PET-OMat-S (machine-learned potential) predicts that PdAuCu2In4Sn8 in C2/m has an average volume per atom of 25 Å^3/atom.